Q: What does DFT (LDA) give for Na4In2PSb (Amm2)?
A: The density of states N(E) averaged over approximately E_F ± 0.2 eV is 0.504 states/eV per atom.

Task: estimate the WC result for Nb3In (P4/mmm) (remark: doubtful).
Answer: density of states N(E) averaged over approximately E_F ± 0.2 eV 0.658 states/eV per atom and average Fermi velocity 2.991 10⁵ m/s

Q: What does LDA (VWN) give for IrRhZnAl (F-43m) (-2.4% biaxial strain in the (110) plane)?
A: The density of states N(E) averaged over approximately E_F ± 0.2 eV is 0.247 states/eV per atom and the average Fermi velocity is 9.125 10⁵ m/s.

Task: estimate the DFT-r2SCAN result for Ti₂SiGe (Cmmm).
Answer: density of states N(E) averaged over approximately E_F ± 0.2 eV 0.533 states/eV per atom and average Fermi velocity 3.674 10⁵ m/s